First-principles data

RbO(011)/Bi<sub>2</sub>Te<sub>2</sub>S(0001); r²SCAN+rVV10 with HSE06 band edges; valence band offset E<sub>v</sub>(RbO) − E<sub>v</sub>(Bi<sub>2</sub>Te<sub>2</sub>S) 0.347 eV; conduction band offset E<sub>c</sub>(RbO) − E<sub>c</sub>(Bi<sub>2</sub>Te<sub>2</sub>S) 3.61 eV